{"compound": "Ag3Se2", "space_group": "P-421m", "method": "r2SCAN meta-GGA", "density of states within about 0.2 eV of the Fermi energy [states/eV per atom]": 0.874}
{"compound": "orthorhombic Ag3Cu3Sn2", "space_group": "Pmm2, no. 25", "system": "(100) in-plane biaxial strain of -1%", "method": "DFT (PBEsol)", "density of states within about 0.2 eV of the Fermi energy [states/eV per atom]": 0.265, "strain-induced change in total energy [meV per atom]": 1.348, "⟨σ∥⟩ (tension positive) [GPa]": -1.341}
{"compound": "orthorhombic AgCu2Sn", "space_group": "Amm2, no. 38", "system": "(100) in-plane biaxial strain of -1%", "method": "r2SCAN meta-GGA", "density of states within about 0.2 eV of the Fermi energy [states/eV per atom]": 0.247}
{"compound": "orthorhombic ordered TiSi0.5Ge0.5", "space_group": "Pmmm, no. 47", "system": "uniaxial [001] strain of -1%", "method": "DFT-LDA", "density of states within about 0.2 eV of the Fermi energy [states/eV per atom]": 0.569, "strain-induced change in total energy [meV per atom]": 0.535, "σ_uniaxial (tensile > 0) [GPa]": -0.862}
{"compound": "InCuNiSn", "space_group": "F-43m", "system": "on the lattice of AuCuNiSn", "method": "DFT (PBE)", "density of states within about 0.2 eV of the Fermi energy [states/eV per atom]": 0.472, "average band velocity magnitude at EF [10⁵ m/s]": 7.213, "largest local magnetic moment (spin contribution) [μ_B]": 0.000}
{"compound": "cubic Laves phase HfV2", "method": "WC", "density of states within about 0.2 eV of the Fermi energy [states/eV per atom]": 2.284}
{"compound": "cubic Ca2SbPSe6", "space_group": "Fm-3m, no. 225", "method": "DFT (PBEsol)", "density of states within about 0.2 eV of the Fermi energy [states/eV per atom]": 0.680}
{"compound": "VNbCo6", "space_group": "P4/mmm", "method": "DFT (PBEsol)", "density of states within about 0.2 eV of the Fermi energy [states/eV per atom]": 0.898}
{"compound": "rhombohedral Ca3SiGe5", "space_group": "R3, no. 146", "method": "PBE+D3(BJ)", "density of states within about 0.2 eV of the Fermi energy [states/eV per atom]": 0.127}
{"compound": "rhombohedral Ni3Cu3Sn2", "space_group": "R3m, no. 160", "system": "P = 3 GPa", "method": "DFT-LDA", "density of states within about 0.2 eV of the Fermi energy [states/eV per atom]": 0.441}
{"compound": "cubic MnCoNiGe", "space_group": "F-43m, no. 216", "system": "in the unit cell of MnRhNiGe", "method": "revPBE", "density of states within about 0.2 eV of the Fermi energy [states/eV per atom]": 0.831, "average band velocity magnitude at EF [10⁵ m/s]": 2.958, "spin polarization ratio near the Fermi energy [%]": -43.19, "largest local magnetic moment (spin contribution) [μ_B]": 3.587}
{"compound": "B2 W0.5Mo0.5", "space_group": "Pm-3m, no. 221", "system": "relaxed from P4/mmm", "method": "revPBE", "density of states within about 0.2 eV of the Fermi energy [states/eV per atom]": 0.529, "G_Hill [GPa]": 135.3, "Hill-averaged Young's modulus [GPa]": 350.5, "second-order elastic constant C11 [GPa]": 495.7, "second-order elastic constant C12 [GPa]": 179.2, "second-order elastic constant C44 [GPa]": 121.9}
{"compound": "hcp Co", "space_group": "P63/mmc", "system": "+2.4% biaxial strain in the (0001) plane, other dimensions held", "method": "DFT (PBEsol)", "density of states within about 0.2 eV of the Fermi energy [states/eV per atom]": 0.880, "spin polarization ratio near the Fermi energy [%]": -63.73, "largest local magnetic moment (spin contribution) [μ_B]": 1.621, "⟨σ∥⟩ (tension positive) [GPa]": 12.38, "measured": "unstrained Co (P63/mmc): ordered moment 1.72 μB (for Co, 0 K, neutron diffraction)"}
{"compound": "cubic HfAu", "space_group": "Pm-3m, no. 221", "system": "in the unit cell of HfCu", "method": "AM05", "density of states within about 0.2 eV of the Fermi energy [states/eV per atom]": 0.998, "average band velocity magnitude at EF [10⁵ m/s]": 4.875, "second-order elastic constant C12 [GPa]": 331.7}
{"compound": "trigonal PtTa4C4Sn", "space_group": "P3m1, no. 156", "system": "P = 1.5 GPa", "method": "LAK", "density of states within about 0.2 eV of the Fermi energy [states/eV per atom]": 0.553}
{"compound": "orthorhombic TiWSi4", "space_group": "Amm2, no. 38", "method": "DFT (PBE)", "density of states within about 0.2 eV of the Fermi energy [states/eV per atom]": 0.563}
{"compound": "tetragonal Co2CuAl", "space_group": "P4/mmm, no. 123", "method": "DFT (PBE)", "density of states within about 0.2 eV of the Fermi energy [states/eV per atom]": 1.208, "average band velocity magnitude at EF [10⁵ m/s]": 1.949, "spin polarization ratio near the Fermi energy [%]": -73.06, "largest local magnetic moment (spin contribution) [μ_B]": 0.647}
{"compound": "tetragonal La2Pd3IrSn4", "space_group": "P4mm, no. 99", "method": "WC", "density of states within about 0.2 eV of the Fermi energy [states/eV per atom]": 0.618}
{"compound": "CuGaCr2Se6", "space_group": "R3", "system": "-0.5% uniaxial strain along [0001]", "method": "DFT (PBE)", "density of states within about 0.2 eV of the Fermi energy [states/eV per atom]": 0.349, "spin polarization ratio near the Fermi energy [%]": 52.79, "largest local magnetic moment (spin contribution) [μ_B]": 2.757}
{"compound": "tetragonal Sr2TiRuO6", "space_group": "P4/mmm, no. 123", "system": "P = 1.5 GPa", "method": "DFT (PBEsol)", "density of states within about 0.2 eV of the Fermi energy [states/eV per atom]": 0.359, "spin polarization ratio near the Fermi energy [%]": 15.60, "largest local magnetic moment (spin contribution) [μ_B]": 0.346}
{"compound": "rhombohedral YHg", "space_group": "R-3m, no. 166", "method": "rSCAN", "density of states within about 0.2 eV of the Fermi energy [states/eV per atom]": 0.745, "average band velocity magnitude at EF [10⁵ m/s]": 5.913}
{"compound": "orthorhombic ordered Ta0.4Nb0.6C", "space_group": "Immm, no. 71", "system": "uniaxial [100] strain of +1.5%", "method": "DFT (PBEsol)", "density of states within about 0.2 eV of the Fermi energy [states/eV per atom]": 0.347, "strain-induced change in total energy [meV per atom]": 3.924, "σ_uniaxial (tensile > 0) [GPa]": 7.623}
{"compound": "BiSbTe3", "space_group": "R3m", "method": "DFT (PBEsol)", "remark": "doubtful", "density of states within about 0.2 eV of the Fermi energy [states/eV per atom]": 0.307}
{"compound": "Ni4GeSi", "space_group": "P-6m2", "method": "DFT (PBE)", "density of states within about 0.2 eV of the Fermi energy [states/eV per atom]": 0.606}